Calculated properties

Ga3Sr3Si (No. 12)
functional: r²SCAN
interband part of Im ε(ω) at a photon energy of 0.5 eV: 30
interband part of Im ε(ω) at a photon energy of 0.75 eV: 20
interband part of Im ε(ω) at a photon energy of 1 eV: 17
interband part of Im ε(ω) at a photon energy of 1.25 eV: 18
interband part of Im ε(ω) at a photon energy of 1.5 eV: 19
interband part of Im ε(ω) at a photon energy of 2 eV: 15

Ga2Zn2Ba (No. 139)
functional: r²SCAN
interband part of Im ε(ω) at a photon energy of 3 eV: 14
interband part of Im ε(ω) at a photon energy of 5 eV: 5.5

PtIrFeNb (No. 119)
functional: r²SCAN
interband part of Im ε(ω) at a photon energy of 3 eV: 26
interband part of Im ε(ω) at a photon energy of 5 eV: 9.6

Pt9La2Sr (No. 166)
functional: r²SCAN
interband part of Im ε(ω) at a photon energy of 0.5 eV: 82
interband part of Im ε(ω) at a photon energy of 0.75 eV: 41
interband part of Im ε(ω) at a photon energy of 1 eV: 31
interband part of Im ε(ω) at a photon energy of 1.25 eV: 33
interband part of Im ε(ω) at a photon energy of 1.5 eV: 35
interband part of Im ε(ω) at a photon energy of 2 eV: 22

ordered Hf0.5Ti0.5Mo7 (No. 65)
functional: r²SCAN
interband part of Im ε(ω) at a photon energy of 0.5 eV: 65
interband part of Im ε(ω) at a photon energy of 0.75 eV: 43
interband part of Im ε(ω) at a photon energy of 1 eV: 42
interband part of Im ε(ω) at a photon energy of 1.25 eV: 40
interband part of Im ε(ω) at a photon energy of 1.5 eV: 34
interband part of Im ε(ω) at a photon energy of 2 eV: 29

AlAg2CaS4 (No. 121)
functional: r²SCAN
interband part of Im ε(ω) at a photon energy of 3 eV: 2.2
interband part of Im ε(ω) at a photon energy of 5 eV: 5.6

AlZn2Cu (No. 59)
functional: r²SCAN
interband part of Im ε(ω) at a photon energy of 3 eV: 18
interband part of Im ε(ω) at a photon energy of 5 eV: 4.6

Mg2BaLi2Ge2 (No. 166)
functional: r²SCAN
interband part of Im ε(ω) at a photon energy of 3 eV: 17
interband part of Im ε(ω) at a photon energy of 5 eV: 6.2

Pt3LaB (No. 99)
functional: r²SCAN
interband part of Im ε(ω) at a photon energy of 0.5 eV: 5.3
interband part of Im ε(ω) at a photon energy of 0.75 eV: 15
interband part of Im ε(ω) at a photon energy of 1 eV: 29
interband part of Im ε(ω) at a photon energy of 1.25 eV: 38
interband part of Im ε(ω) at a photon energy of 1.5 eV: 34
interband part of Im ε(ω) at a photon energy of 2 eV: 35

Ni5Zr3 (No. 63)
functional: r²SCAN
interband part of Im ε(ω) at a photon energy of 3 eV: 16
interband part of Im ε(ω) at a photon energy of 5 eV: 8.4

Zr3Hf3GeSb2 (No. 189)
functional: r²SCAN
interband part of Im ε(ω) at a photon energy of 0.5 eV: 35
interband part of Im ε(ω) at a photon energy of 0.75 eV: 40
interband part of Im ε(ω) at a photon energy of 1 eV: 33
interband part of Im ε(ω) at a photon energy of 1.25 eV: 31
interband part of Im ε(ω) at a photon energy of 1.5 eV: 31
interband part of Im ε(ω) at a photon energy of 2 eV: 28

La2AuGa2 (C2/m)
functional: r²SCAN
interband part of Im ε(ω) at a photon energy of 0.5 eV: 51
interband part of Im ε(ω) at a photon energy of 0.75 eV: 39
interband part of Im ε(ω) at a photon energy of 1 eV: 35
interband part of Im ε(ω) at a photon energy of 1.25 eV: 28
interband part of Im ε(ω) at a photon energy of 1.5 eV: 24
interband part of Im ε(ω) at a photon energy of 2 eV: 18

Pt4RuSc5 (No. 123)
functional: r²SCAN
interband part of Im ε(ω) at a photon energy of 0.5 eV: 58
interband part of Im ε(ω) at a photon energy of 0.75 eV: 39
interband part of Im ε(ω) at a photon energy of 1 eV: 22
interband part of Im ε(ω) at a photon energy of 1.25 eV: 18
interband part of Im ε(ω) at a photon energy of 1.5 eV: 13
interband part of Im ε(ω) at a photon energy of 2 eV: 7.9

InZn2Rh5Y2 (No. 127)
functional: r²SCAN
interband part of Im ε(ω) at a photon energy of 0.5 eV: 67
interband part of Im ε(ω) at a photon energy of 0.75 eV: 36
interband part of Im ε(ω) at a photon energy of 1 eV: 24
interband part of Im ε(ω) at a photon energy of 1.25 eV: 29
interband part of Im ε(ω) at a photon energy of 1.5 eV: 28
interband part of Im ε(ω) at a photon energy of 2 eV: 16

La5Se5S2 (No. 12)
functional: r²SCAN+rVV10
interband part of Im ε(ω) at a photon energy of 3 eV: 1.7
interband part of Im ε(ω) at a photon energy of 5 eV: 8.6

LaCuSb2 (P4/nmm)
functional: r²SCAN+rVV10
interband part of Im ε(ω) at a photon energy of 0.5 eV: 21
interband part of Im ε(ω) at a photon energy of 0.75 eV: 23
interband part of Im ε(ω) at a photon energy of 1 eV: 12
interband part of Im ε(ω) at a photon energy of 1.25 eV: 9.7
interband part of Im ε(ω) at a photon energy of 1.5 eV: 13
interband part of Im ε(ω) at a photon energy of 2 eV: 14